Formula, Space group, Case, Method, E_vac − E_CBM [eV], experimental value
Ga4AlAs5, I-4, "(100) surface, 9.1 Å film", GGA-PBE, 3.60, -
hexagonal lithium antimonide, -, "(0001)-oriented surface, film thickness 8.3 Å", GGA-PBE, 2.02, "Li3Sb (hexagonal, P63/mmc): electron affinity 2.9 eV (n-type photocathode)"
ordered Ga₀.₅Al₀.₅Sb, P3m1, "(11-20)-oriented surface, film thickness 6.6 Å", PBE0@PBE, 4.04, -
ordered Ge₀.₅Si₀.₅O₂, Pmn2₁, "(100)-oriented surface, film thickness 7.0 Å", HSE06@PBE, 5.42, -